Calculated properties

cubic SnO2 (Pa-3), +3.38% shear deformation between [110] and [001] by HSE06 hybrid DFT (remark: doubtful) → directionally averaged hole effective mass (harmonic mean) 1.880 m_e
AlIrZrBe (P-42m) by r2SCAN meta-GGA → E_form -0.58 eV/atom
CuZnBa4F12 (C2/m) by HSE12s → largest local spin magnetic moment μ_spin 0.873 Bohr magnetons
SnHgLi2S2Te2 (C2) by r2SCAN meta-GGA → V/N 27.6 Å^3/atom